Calculated properties

- triclinic Pb₄H₆Cl₁₀Si₄ (space group P-1, no. 2), at 3 GPa: HSE06+D3 volume 21.2 Å³/atom
- C2H8Cl2N4Se2Zn (space group P-1): rVV10 lowest optical phonon at the zone centre (negative if imaginary) 35.94 cm⁻¹
- Ti3Fe4Ga (space group P4/mmm), +4.5% biaxial strain in the (001) plane: SCAN reflectance at 589 nm 56.59 %, refractive index at 589 nm 4.908, extinction coefficient at 589 nm 3.213, refractive index at 193 nm 1.143, extinction coefficient at 193 nm 2.070
- orthorhombic YZr₂Ge₄ (space group Immm, no. 71): PET-OMAD-S (machine-learned potential) shear modulus (Hill average) 45.23 GPa, Young's modulus (Hill average) 117.3 GPa, Poisson's ratio (Hill average) 0.297, longitudinal speed of sound in a polycrystal 4.779 km/s, transverse speed of sound in a polycrystal 2.569 km/s, elastic Debye temperature 317.5 K
- Ag2CuAl4 (space group R3m), -1% biaxial strain in the (0001) plane: r²SCAN computed band gap 0.00 eV
- tetragonal Ag₅FI₄ (space group I4/mmm, no. 139): r²SCAN density 6.373 g/cm³, mean distance to the nearest neighbour 2.667 Å, lattice constant a 9.909 Å, lattice constant c 5.657 Å, mean distance from the I site to its 5 nearest neighbours 3.010 Å
- monoclinic KSiN₅O₂ (space group P2₁/c, no. 14): GGA-PBEsol density 1.974 g/cm³, mean distance to the nearest neighbour 1.497 Å, lattice constant a 4.346 Å, lattice constant b 14.37 Å, lattice constant c 9.124 Å, β of the conventional cell 92.82 °
- tetragonal Sr₃Sc₂O₇ (space group I4/mmm, no. 139), biaxially strained by +1.5% in the (001) plane: r²SCAN volume 14.9 Å³/atom